First-principles data

KPb$_2$C$_2$O$_6$F (space group P6$_3$/mmc), two-dimensional crystal, 1 monolayer
functional: TASK
valence band maximum below the vacuum level: 5.23 eV

BaMgS$_2$, film with its surfaces parallel to the (001) planes, thickness ≈ 9 Å, indices referred to the ordered cell, Sr substituted for the outermost Ba
functional: DFT-PBEsol
valence band maximum below the vacuum level: 4.73 eV

K2NaBi (space group P63/mmc), (10-10) surface, 4.9 Å film
functional: hybrid DFT (HSE06)
valence band maximum below the vacuum level: 2.00 eV

Ga$_2$PBi (space group I$\bar{4}$2d), (110) facet, 10.4 Å thin film
functional: WC
valence band maximum below the vacuum level: 4.63 eV

AsP, two-dimensional crystal
functional: hybrid DFT (HSE06)
remark: doubtful
valence band maximum below the vacuum level: 6.59 eV

Ag2CdP2S6 (space group C2/c), sheet, 2 layers
functional: HSE03
valence band maximum below the vacuum level: 6.65 eV

KNaCdSnS$_4$ (space group I$\bar{4}$), (100) facet, 17.4 Å thin film
functional: DFT (r2SCAN)
valence band maximum below the vacuum level: 6.33 eV

Sr$_2$SeBr$_2$ (space group R$\bar{3}$m), two-dimensional crystal, 3L
functional: HSE06+D3
valence band maximum below the vacuum level: 7.37 eV

zinc metagermanate ilmenite, (10$\bar{1}$1) facet, 16.5 Å thin film
functional: DFT (LDA)
valence band maximum below the vacuum level: 7.06 eV

Sn$_3$Se$_4$ (space group C2/m), (001) facet, 12.4 Å thin film
functional: DFT (r2SCAN)
valence band maximum below the vacuum level: 5.03 eV

Hf$_3$TiS$_2$Se$_6$ (space group C2/m), two-dimensional crystal, 2L
functional: DFT (r2SCAN)
valence band maximum below the vacuum level: 5.78 eV

BaH$_2$TeO$_2$F$_4$ (space group Pmn2$_1$), (100) facet, 12.3 Å thin film
functional: DFT-PBEsol
valence band maximum below the vacuum level: 6.98 eV

lithium orthotantalate (Li$_3$TaO$_4$) (space group C2/m), (010) facet, 6.1 Å thin film
functional: r²SCAN+D3(BJ)-ATM
valence band maximum below the vacuum level: 7.04 eV

NaCuF3 (space group Pnma), (100) surface, 11.1 Å film
functional: DFT (r2SCAN)
valence band maximum below the vacuum level: 6.63 eV

Na$_2$LiRhH$_6$ (space group Fm$\bar{3}$m), (110) facet, 5.1 Å thin film
functional: WC
valence band maximum below the vacuum level: 5.04 eV

AlB$_5$N$_6$ (space group C2), (100) facet, 11.9 Å thin film
functional: DFT-PBEsol
remark: doubtful: the cell isn't fully relaxed
valence band maximum below the vacuum level: 6.86 eV